{"compound": "transition state for gas-phase ligand exchange between ZrF4 and SiH2I2 to give ZrF3I and SiH2FI", "system": "singlet reaction channel", "method": "ωB97X-D3(BJ)", "Zr-F distance (breaking bond) [Å]": 2.19, "Zr-F Mayer bond order (breaking bond)": 0.32, "Si-I distance (breaking bond) [Å]": 2.75, "Si-I Mayer bond order (breaking bond)": 0.60, "Zr-I distance (forming bond) [Å]": 2.82, "Zr-I Mayer bond order (forming bond)": 0.66}